compound	system	functional	remark	O K-edge absorption onset at a cross section of 0.25 Mb [eV]	O K-edge XAS centroid (528–548 eV) [eV]	energy of the 1st of 2 peaks in the oxygen K-edge X-ray absorption spectrum [eV]	photon energy of O K-edge absorption peak 2 of 2 [eV]
amorphous InGaZnO4	O atom (neighbours Ga at 1.89 Å (which has 4 O), Ga at 2.04 Å (5 O), Zn at 2.08 Å (4 O), Zn at 2.16 Å (4 O); 3.71 Å from the defect) at an O vacancy (charge +2; the missing O was bonded to 1 Ga and 2 Zn; nearest metals Zn at 2.3 Å, Zn at 3.0 Å, Ga at 3.4 Å, Zn at 3.5 Å and Ga at 3.6 Å), 1 eV broadening, energy scale calibrated to ZnO's measured peak	LAK with a full core hole on r2SCAN geometries	such values missed their lab check; a learned potential made the glass; includes a lasting rearrangement of the glass	532.27	538.38	534.8	541.2